Calculated properties

* Tl2ThTe3 (C2/m), (011) surface: DFT (r2SCAN) γ_surf 0.29 J/m^2
* CsCl-type CdTm (Pm-3m), (100) surface plane: DFT (r2SCAN) γ_surf 1.32 J/m^2
* monoclinic HfNbO4 (C2/m), (201) surface plane: DFT (r2SCAN) γ_surf 1.04 J/m^2
* cubic LiO4Sc3 (Pm-3m), (310) surface plane: DFT (r2SCAN) γ_surf 1.50 J/m^2